First-principles data

According to r2SCAN meta-GGA, La2MnCo3 (Cmcm, #63) has a formation enthalpy of 0.1 eV per atom.
At the r2SCAN meta-GGA level, Sr3Ga2Al2 (C2/m, #12) shows a formation enthalpy of -0.4 eV per atom.
According to r2SCAN meta-GGA, PdSnSb (P2_1/c, #14) has a formation enthalpy of -0.3 eV per atom.
At the r2SCAN meta-GGA level, Zr4Ir7Ge6 (Im-3m, #229) shows a formation enthalpy of -0.8 eV per atom.
At the r2SCAN+rVV10 level, TiAt2Br (Amm2, #38) shows a formation enthalpy of -0.9 eV per atom.
According to r2SCAN meta-GGA, VW4Cr (P4/mmm, #123) has a formation enthalpy of 0.0 eV per atom.
According to r2SCAN meta-GGA, HfTi2Ni3PdAs4 (Pm, #6) has a formation enthalpy of -0.8 eV per atom.
At the r2SCAN+rVV10 level, C11H11N5O7 (P-1, #2) shows a formation enthalpy of -0.2 eV per atom.
At the r2SCAN meta-GGA level, Li5PS4F2 (Amm2) shows a formation enthalpy of -1.7 eV per atom.
According to r2SCAN meta-GGA, Li2PbTiO4 (Pmn21) has a formation enthalpy of -2.4 eV per atom.
At the r2SCAN meta-GGA level, Na3NdPm2S6 (C2/m, #12) shows a formation enthalpy of -2.1 eV per atom.
At the r2SCAN+rVV10 level, Mg3Ga2Cl8 (C2/m) shows a formation enthalpy of -1.8 eV per atom.
At the r2SCAN meta-GGA level, V12CuAl3 (Pmmm, #47) shows a formation enthalpy of -0.1 eV per atom.
According to r2SCAN+rVV10, Tl2PbTe2 (R-3m, #166) has a formation enthalpy of -0.4 eV per atom.
At the r2SCAN meta-GGA level, NaHg6Tl (P4/mmm, #123) shows a formation enthalpy of -0.1 eV per atom.
According to r2SCAN meta-GGA, Tl2RhF6 (P-3m1, #164) has a formation enthalpy of -1.9 eV per atom.
According to r2SCAN+rVV10, RbPbLaCl6 (P-31c, #163) has a formation enthalpy of -2.2 eV per atom.
At the r2SCAN meta-GGA level, Sc3ZrCo4 (P4/mmm, #123) shows a formation enthalpy of -0.3 eV per atom.
According to r2SCAN meta-GGA, SrCa4Cu2N4 (P4/ncc) has a formation enthalpy of -0.8 eV per atom.
At the r2SCAN+U level, Li2NiNpO6 (P1, #1) shows a formation enthalpy of -2.1 eV per atom.
At the r2SCAN meta-GGA level, HfZrCo2 (P4/mmm, #123) shows a formation enthalpy of -0.4 eV per atom.
According to r2SCAN+rVV10, EuHI (P4/nmm, #129) has a formation enthalpy of -1.3 eV per atom.
At the r2SCAN meta-GGA level, TiCuGa (P63/mmc) shows a formation enthalpy of -0.4 eV per atom.
At the r2SCAN meta-GGA level, CeMnSi (P4/nmm) shows a formation enthalpy of -0.6 eV per atom.